Calculated properties

Task: estimate the r²SCAN+U+rVV10 and HSE06 result for Ta2VF12 (P-1).
Answer: vibrational frequency with the highest IR intensity 561 1/cm, integrated intensity of the strongest infrared absorption band 950 km/mol, total IR intensity 4172 km/mol and ω_LO,max 739 1/cm

Task: estimate the r²SCAN+rVV10 and r²SCAN result for InSe2 (C2/m).
Answer: vibrational frequency with the highest IR intensity 154 1/cm, integrated intensity of the strongest infrared absorption band 232 km/mol, total IR intensity 532 km/mol and ω_LO,max 215 1/cm

Q: What does r²SCAN give for NaAlMo2O8 (C2/c)?
A: The ω_LO,max is 1012 1/cm.

Q: What does r²SCAN + SOC give for conduction-band electrons in TaNbO5 (Cc)?
A: The S (600 K, doping 1e+18 cm⁻³) is -658 μV/K, the S (600 K, doping 1e+19 cm⁻³) is -460 μV/K, the S (600 K, doping 1e+20 cm⁻³) is -269 μV/K and the S (600 K, doping 1e+21 cm⁻³) is -117 μV/K.